Calculated properties

Q: What does r2SCAN meta-GGA give for zinc blende CuBr?
A: The 3d-projected electron count per Cu site in the occupied bands is 9.9, the mean energy of the filled copper 3d states measured from the valence band edge is -1.38 eV, the 4p-projected electron count per Br site in the occupied bands is 5.5 and the mean energy of the filled bromine 4p states measured from the valence band edge is -4.91 eV.

Q: What does r2SCAN meta-GGA give for La6N2Se3S (space group C2/m)?
A: The S quadrupolar coupling magnitude is 0.583 MHz and the frequency of the uppermost S NQR line is 0.305 MHz.

Q: What does r²SCAN+rVV10 shifted to the HSE06 gap give for C40H26K2O8 (space group C2/c)?
A: The nb(589 nm) is 1.70, the refractive index at 22° from [001] at a wavelength of 589 nm is 1.91 and the 589 nm refractive index along an indicatrix axis inclined at 14° to a is 2.60.

Q: What does r²SCAN+rVV10 give for KTlGeS₃ (space group C2/m)?
A: The V/N is 27.1 Å³/atom.